DFT results

When SbNS2F6 (space group C2/m) is calculated with rev-vdW-DF2, the density is 3.08 g/cm^3 and the signed distance to the hull of all other phases (positive above) is 54 meV atom⁻¹. When α-Na₃SbS₄ is calculated with PBE, the density is 2.75 g/cm^3, the signed distance to the hull of all other phases (positive above) is 4 meV atom⁻¹ and the cohesive energy is 3.05 eV per atom. When WTc₃N₃Cl₉ (space group Cm) is calculated with r2SCAN+U+rVV10, the density is 4.24 g/cm^3 and the signed distance to the hull of all other phases (positive above) is 58 meV atom⁻¹. We ran r²SCAN on Cs₂RhH₅ (space group P4₂nm) and found that its density is 3.32 g/cm^3 and its cohesive energy is 2.56 eV per atom. We ran r2SCAN+rVV10 on KBr2F (space group P4/mmm) and found that its density is 3.41 g/cm^3, its signed distance to the hull of all other phases (positive above) is 25 meV atom⁻¹ and its cohesive energy is 2.66 eV per atom. We ran r2SCAN+U on Cs₂Fe(SO₄)F₂ (space group P2₁/m) and found that its density is 4.10 g/cm^3 and its signed distance to the hull of all other phases (positive above) is 4 meV atom⁻¹. When KCuAlF₆ (space group P4mm) is calculated with r²SCAN, the density is 3.40 g/cm^3, the signed distance to the hull of all other phases (positive above) is 45 meV atom⁻¹ and the cohesive energy is 4.52 eV per atom. When Sn(SeO₃)₂ (space group P2₁/c) is calculated with r²SCAN, the density is 4.57 g/cm^3, the signed distance to the hull of all other phases (positive above) is -43 meV atom⁻¹ and the cohesive energy is 3.95 eV per atom. Experimentally, it has a density of 4.68 g/cm³ (β, monoclinic, single crystal, calculated from X-ray cell). When Mn₂FeO₆ (space group P2₁/c) is calculated with r2SCAN+U, the density is 5.09 g/cm^3 and the signed distance to the hull of all other phases (positive above) is 64 meV atom⁻¹. When SrCu₆ (space group P3̄1m) is calculated with r²SCAN, the density is 6.54 g/cm^3, the signed distance to the hull of all other phases (positive above) is 92 meV atom⁻¹, the cohesive energy is 3.55 eV per atom and the N(E_F) is 0.39 per eV per atom. We ran PBE on BaMgIn (space group Pnma) and found that its density is 4.52 g/cm^3, its signed distance to the hull of all other phases (positive above) is -18 meV atom⁻¹, its cohesive energy is 2.23 eV per atom and its N(E_F) is 1.11 per eV per atom. When LiPrS2 (space group I41/amd) is calculated with r²SCAN, the density is 3.80 g/cm^3 and the signed distance to the hull of all other phases (positive above) is 37 meV atom⁻¹. When CdFeF4 (space group I41/a) is calculated with r2SCAN+U, the density is 5.42 g/cm^3 and the signed distance to the hull of all other phases (positive above) is 45 meV atom⁻¹. We ran r²SCAN on Sr₄₉Zn₂₆ (space group P2/m) (treated as non-magnetic) and found that its density is 3.25 g/cm^3, its cohesive energy is 1.81 eV per atom and its N(E_F) is 1.11 per eV per atom. We ran r²SCAN on TbMgAl₆ (space group Fm3̄m) and found that its density is 3.92 g/cm^3, its signed distance to the hull of all other phases (positive above) is 72 meV atom⁻¹ and its N(E_F) is 0.31 per eV per atom. We ran PBE on alpha-KHF2 (space group I4/mcm) and found that its density is 2.26 g/cm^3, its signed distance to the hull of all other phases (positive above) is 11 meV atom⁻¹ and its cohesive energy is 3.64 eV per atom. Experimentally, KHF2 (I4/mcm) has a density of 2.37 g/cm³ (α, relative density). We ran PBE on Pt₄CuAl₃ (space group Cmmm) and found that its density is 13.35 g/cm^3, its cohesive energy is 5.36 eV per atom and its N(E_F) is 0.22 per eV per atom. When ScOsGe (space group P6̄2m) is calculated with r²SCAN, the density is 10.62 g/cm^3, the cohesive energy is 6.04 eV per atom and the N(E_F) is 0.23 per eV per atom. We ran r²SCAN on HgTi₂OTe₂ (space group P4/mmm) and found that its density is 6.31 g/cm^3, its signed distance to the hull of all other phases (positive above) is -10 meV atom⁻¹, its cohesive energy is 4.23 eV per atom and its N(E_F) is 0.03 per eV per atom. When CuRe₂O₈ (space group C2/m) is calculated with r2SCAN+rVV10, the density is 5.84 g/cm^3, the signed distance to the hull of all other phases (positive above) is -52 meV atom⁻¹ and the cohesive energy is 5.45 eV per atom. We ran r2SCAN+U on CoPO₄·H₂O (space group C2/c) (treated as non-magnetic) and found that its density is 3.74 g/cm^3. We ran r2SCAN+rVV10 on SrCaSi₂P₄ (space group I4̄) and found that its density is 2.90 g/cm^3 and its cohesive energy is 4.31 eV per atom. When Rh₂Ga (space group I4/mmm) is calculated with PBE, the density is 10.82 g/cm^3, the signed distance to the hull of all other phases (positive above) is 76 meV atom⁻¹, the cohesive energy is 5.06 eV per atom and the N(E_F) is 1.38 per eV per atom. We ran r²SCAN on KBS₂O₈ (space group P1) and found that its density is 2.56 g/cm^3 and its cohesive energy is 4.69 eV per atom.